Simulation summary

Calculations on the gas-phase dissociation IrCp(thf) → Ir(thf) + Cp (thf: tetrahydrofuran) with PBE0-D3(BJ)//ωB97X-D3(BJ) (remark: not checked against measurements; includes a large, rough spin-orbit shift; a ground state's spin is unsure) yield a D_0 of 3.58 eV.
Calculations on the gas-phase dissociation WOCl4(OMe2) → WCl4(OMe2) + O with ωB97M-V//ωB97X-D3(BJ) (remark: not checked against measurements) yield a D_0 of 5.69 eV.
Calculations on the CoBr(CO) + CO dissociation channel of the isolated CoBr(CO)2 molecule with B2GP-PLYP-D3(BJ)//ωB97X-D3(BJ) (remark: not checked against measurements) yield a D_0 of 0.94 eV.
With ωB97M-V//ωB97X-D3(BJ), we obtain for the gas-phase dissociation Ru(chd) → Ru + chd (chd: 1,3-cyclohexadiene) (remark: not checked against measurements; an atom's spin-orbit lowering may be too small) a D_0 of 2.26 eV.
Calculations on the gas-phase dissociation InMe2(CH2SiMe3) → InMe(CH2SiMe3) + CH3 with B2GP-PLYP-D3(BJ)//ωB97X-D3(BJ) (remark: not checked against measurements) yield a D_0 of 2.63 eV.
With PBE0-D3(BJ)//ωB97X-D3(BJ), we obtain for the gas-phase dissociation AlCl2(OPh) → AlCl(OPh) + Cl (remark: not checked against measurements) a D_0 of 4.87 eV.
Calculations on HfH2Cl → HfH2 + Cl (gas phase) with ωB97M-V//ωB97X-D3(BJ) (remark: not checked against measurements; spin-contaminated) yield a D_0 of 5.40 eV.
Calculations on the gas-phase dissociation ZrH2Cl → ZrHCl + H with CCSD(T)//ωB97X-D3(BJ) (remark: not checked against measurements; a structure keeps a stray imaginary mode) yield a D_0 of 3.17 eV.
Calculations on NbO(OH)2 → Nb(OH)2 + O (gas phase) with CCSD(T)//ωB97X-D3(BJ) (remark: not checked against measurements; some of this molecule's thresholds have a large triples correction) yield a D_0 of 7.37 eV.
Calculations on the As(OH)2 + OH dissociation channel of the isolated As(OH)3 molecule with PBE0-D3(BJ)//ωB97X-D3(BJ) (remark: not checked against measurements) yield a D_0 of 3.77 eV.
With PBE0-D3(BJ)//ωB97X-D3(BJ), we obtain for GeOCl → GeO + Cl (gas phase) (remark: not checked against measurements) a D_0 of 1.61 eV.
With B2GP-PLYP-D3(BJ)//ωB97X-D3(BJ), we obtain for VOF2 → VOF + F (gas phase) (remark: not checked against measurements) a D_0 of 5.73 eV.
With ωB97M-V//ωB97X-D3(BJ), we obtain for the gas-phase dissociation SnH2(OMe2) → SnH2 + Me2O (remark: not checked against measurements) a D_0 of 0.64 eV.
Calculations on the gas-phase dissociation GaH2(NEt2) → GaH2 + NEt2 with r2SCAN-D4//ωB97X-D3(BJ) (remark: not checked against measurements) yield a D_0 of 3.16 eV.
Calculations on the gas-phase dissociation CF2=CFCH=CH2 → CH2CHCCF2 + F (parent molecule: 1,1,2-trifluoro-1,3-butadiene) with PBE0-D3(BJ)//ωB97X-D3(BJ) (remark: not checked against measurements) yield a D_0 of 4.71 eV.
With ωB97M-V//ωB97X-D3(BJ), we obtain for BH(OH)2 → B(OH)2 + H (gas phase) (remark: not checked against measurements) a D_0 of 4.55 eV.
With r2SCAN-D4//ωB97X-D3(BJ), we obtain for the gas-phase dissociation InMe(nBu) → InMe + nBu (remark: not checked against measurements) a D_0 of 0.89 eV.
With CCSD(T)//ωB97X-D3(BJ), we obtain for the gas-phase dissociation RhCl(PF3) → Rh(PF3) + Cl (remark: not checked against measurements; a ground state's spin is unsure) a D_0 of 3.13 eV.
Calculations on the gas-phase dissociation Et2S → CH3CH2SCH2CH2 + H (parent molecule: diethyl sulfide) with PBE0-D3(BJ)//ωB97X-D3(BJ) (remark: not checked against measurements) yield a D_0 of 4.09 eV.
With PBE0-D3(BJ)//ωB97X-D3(BJ), we obtain for the gas-phase dissociation GeH3(iPr) → GeH2(iPr) + H (remark: not checked against measurements) a D_0 of 3.45 eV.
With r2SCAN-D4//ωB97X-D3(BJ), we obtain for the gas-phase dissociation CuCl(NCMe) → CuCl + MeCN (NCMe: acetonitrile) (remark: not checked against measurements) a D_0 of 2.09 eV.
Calculations on IrO2H → Ir(O)H + O (gas phase) with PBE0-D3(BJ)//ωB97X-D3(BJ) (remark: not checked against measurements) yield a D_0 of 5.69 eV.
With r2SCAN-D4//ωB97X-D3(BJ), we obtain for the gas-phase dissociation Te(tBu)F → TeF + tBu (remark: not checked against measurements) a D_0 of 1.89 eV.
Calculations on the gas-phase dissociation SiMe3(OiPr) → SiMe2(OiPr) + CH3 with r2SCAN-D4//ωB97X-D3(BJ) (remark: not checked against measurements) yield a D_0 of 3.65 eV.
With CCSD(T)//ωB97X-D3(BJ), we obtain for the gas-phase dissociation SbH2(vinyl) → SbH2 + C2H3 (remark: not checked against measurements) a D_0 of 2.71 eV.
With PBE0-D3(BJ)//ωB97X-D3(BJ), we obtain for the gas-phase dissociation TaF5(NMe3) → TaF5 + NMe3 (remark: not checked against measurements) a D_0 of 1.33 eV.
With PBE0-D3(BJ)//ωB97X-D3(BJ), we obtain for the gas-phase dissociation MePO3H2 → CH3PO2OH + H (parent molecule: methylphosphonic acid) (remark: not checked against measurements) a D_0 of 4.59 eV.
Calculations on the gas-phase dissociation Mo(EtCp)(CO)2 → Mo(EtCp)(CO) + CO with r2SCAN-D4//ωB97X-D3(BJ) (remark: not checked against measurements) yield a D_0 of 2.38 eV.
Calculations on the Ru(CO) + PF3 dissociation channel of the isolated Ru(CO)(PF3) molecule with PBE0-D3(BJ)//ωB97X-D3(BJ) (remark: not checked against measurements; a ground state's spin is unsure) yield a D_0 of 1.67 eV.
With PBE0-D3(BJ)//ωB97X-D3(BJ), we obtain for the gas-phase dissociation MePO3H2 → PO(OH)2 + CH3 (parent molecule: methylphosphonic acid) (remark: not checked against measurements) a D_0 of 3.86 eV.
Calculations on RuOCl3 → RuOCl2 + Cl (gas phase) with r2SCAN-D4//ωB97X-D3(BJ) (remark: not checked against measurements; a ground state's spin is unsure) yield a D_0 of 2.69 eV.
Calculations on the gas-phase dissociation Ru(CO)4(thf) → Ru(CO)3(thf) + CO (thf: tetrahydrofuran) with PBE0-D3(BJ)//ωB97X-D3(BJ) (remark: not checked against measurements) yield a D_0 of 1.19 eV.